Computed values

Q: What does optB88-vdW//r2SCAN+rVV10 give for (cyclopentadienyl)trimethoxohafnium adsorbed on a full inhibitor layer of acetylacetone (enol) (bound by Hacac + OH* → C5H7O2* + H2O; 3.3 per nm²), less one molecule per cell, on amorphous HfO2 with 6.7 OH per nm² (1.19 nm² cell) (remark: not checked against measurements; one patch of a glass that a learned potential made)?
A: The molecular adsorption energy (negative if bound) is -1.09 eV.

Task: estimate the rev-vdW-DF2//r2SCAN+rVV10 result for bis(ethylcyclopentadienyl)ruthenium adsorbed on a full inhibitor layer of 1,2,4-triazole (bound by triazole → C2H2N3* + ½ H2; 5.4 per nm²), less one molecule per cell, on bare Cu(111) surface (1.48 nm² periodic slab model) (remark: not checked against measurements).
Answer: molecular adsorption energy (negative if bound) -0.67 eV

Task: estimate the r2SCAN+rVV10 result for bis(ethylcyclopentadienyl)ruthenium adsorbed on a full inhibitor layer of phenylphosphonic acid (bound by PhPO3H2 → PC6H6O3* + ½ H2; 4.5 per nm²) on bare TiN(100) (1.78 nm² cell) (remark: not checked against measurements; its electronic state is in doubt).
Answer: molecular adsorption energy (negative if bound) -0.74 eV

Q: What does rev-vdW-DF2//r2SCAN+rVV10 give for H2 adsorbed on a full inhibitor layer of octylphosphonic acid (bound by OctPO3H2 → PC8H18O3* + ½ H2; 5.4 per nm²) on bare W(110) (1.48 nm² cell) (remark: r2SCAN+rVV10 missed its lab check on layers' densities and losses)?
A: The molecular adsorption energy (negative if bound) is -0.11 eV.